First-principles data

We ran optPBE-vdW on Ag_Pt (next to 12 Pt) in MoPt4 in #139 (with 5% silver) and found that its average DOS within approximately ±0.4 eV of the Fermi level is 0.943 states/eV per atom. We ran vdW-DF3-opt1 on Al_Zn^{0} in LaZnAl in #62 (calculated in a cell of 24 atoms) and found that its average DOS within approximately ±0.4 eV of the Fermi level is 0.615 states/eV per atom. When Y2HfP3 in #164 is calculated with OFR2, the average DOS within approximately ±0.4 eV of the Fermi level is 0.255 states/eV per atom. When W substituting for Sc (next to 4 Ga, 3 Pd and 1 Rh) in Sc4RhPdGa2 in R-3m (1 in 16) is calculated with LDA, the average DOS within approximately ±0.4 eV of the Fermi level is 0.656 states/eV per atom. We ran HSE on W_i^{0} in YW4O12 in #139 (calculated in a cell of 34 atoms) and found that its average DOS within approximately ±0.4 eV of the Fermi level is 0.266 states/eV per atom. When Vac_Au^{0} in Ba3Au2Zn2P4 in #164 (calculated in a cell of 33 atoms) is calculated with r2SCAN+SOC, the average DOS within approximately ±0.4 eV of the Fermi level is 0.095 states/eV per atom. When Zr3Nb5C4N4 in #1 is calculated with mTASK, the average DOS within approximately ±0.4 eV of the Fermi level is 0.274 states/eV per atom. When Fe_Ni in CoPtNi2 in #123 (with 6.25% iron) is calculated with GGA-PBEsol, the average DOS within approximately ±0.4 eV of the Fermi level is 1.294 states/eV per atom, the DOS spin polarization near EF is -58.93 %, the total spin magnetic moment of the cell is 30.94 Bohr magnetons and the largest local spin magnetic moment μ_spin is 2.784 Bohr magnetons.